* I adsorbed on clean Si(100)-p(2×2) with tilted dimers, 8.5 atoms/nm², removal of one surface atom as SiI4(g), 1.18 nm² supercell: RPBE//r²SCAN+rVV10 (remark: not checked against measurements; a rebuilt layer, which a real surface needn't reach; an upper bound) removal energy (at the easiest site found, with any ligands taken from the surface) -0.80 eV